Simulation summary

According to r2SCAN, triclinic CuF6MnRb [P-1] has a current spin polarization along the optimal direction of 0.0 %, a largest altermagnetic band splitting of 0.00 eV and a mean altermagnetic spin-splitting energy ⟨ΔE⟩ of 0.000 eV.
At the r2SCAN level, Na4Mn2O5 [Fddd] shows a current spin polarization along the optimal direction of 0.0 %, a largest altermagnetic band splitting of 0.00 eV, a mean altermagnetic spin-splitting energy ⟨ΔE⟩ of 0.000 eV and an altermagnetic (AM) stabilisation energy ΔE = min(E_non-AM) − min(EAM) of -0.1 meV per magnetic atom.
According to r²SCAN+rVV10, hexagonal BaNbS3 [P6_3/mmc] has a current spin polarization along the optimal direction of 0.0 %, a largest altermagnetic band splitting of 0.00 eV and a mean altermagnetic spin-splitting energy ⟨ΔE⟩ of 0.000 eV.
At the r²SCAN+U level, monoclinic MnMoO6Sr2 shows a current spin polarization along the optimal direction of 0.0 %, a largest altermagnetic band splitting of 0.00 eV, a mean altermagnetic spin-splitting energy ⟨ΔE⟩ of 0.000 eV and an altermagnetic (AM) stabilisation energy ΔE = min(E_non-AM) − min(EAM) of -3.4 meV per magnetic atom.